With r2SCAN+rVV10, we obtain for Ca1 La3 Se6 Y2 [C2/m, No. 12] a mean Bader basin volume (Ca) of 13.4 Å³, a mean Bader basin volume (La) of 23.7 Å³, a mean Bader basin volume (Y) of 16.1 Å³ and a mean Bader basin volume (Se) of 32.7 Å³. Calculations on Ca3Pt9B2As [P-3m1] with r2SCAN meta-GGA yield a quadrupole coupling size (As) of 48.7 MHz and a highest NQR line (As) of 24.4 MHz. With r2SCAN meta-GGA, we obtain for C1 Ru2 Sc2 Si2 [C2/m, No. 12] a volume of 15.2 Å³ per atom. Calculations on K2 Ni1 O6 P2 [R-3m, No. 166] with r2SCAN+U yield a volume of 12.9 Å³ per atom. Calculations on Bi2 Mn1 O6 Ti1 [Pm, No. 6] with r2SCAN+U yield a quadrupole coupling size (Ti) of 4.63 MHz and a highest NQR line (Ti) of 0.908 MHz. With r2SCAN meta-GGA, we obtain for Ge2 Hf1 Pt7 [I4/mmm, No. 139] a resistivity times mean free path along worst axis of 22.3 ×10⁻¹⁶ Ω m². Calculations on F6 Hf1 In1 Tl1 [P4₂nm, No. 102] with r2SCAN meta-GGA yield an electrons per atom (filled shells, Tl 6s) of 1.9, a band centre from the valence band top (filled shells, Tl 6s) of -2.91 eV, an electrons per atom (filled shells, Tl 6p) of 0.4, a band centre from the valence band top (filled shells, Tl 6p) of -3.69 eV, an electrons per atom (filled shells, In 5s) of 1.8 and a band centre from the valence band top (filled shells, In 5s) of -0.83 eV. Calculations on Hf2 Rh3 Sc1 [P4/mmm, No. 123] with r2SCAN meta-GGA yield an absorption of a small sphere in water (400 to 700 nm) of 20 μm²/μm³ and an absorption of a small sphere in water (700 to 1350 nm) of 8.0 μm²/μm³.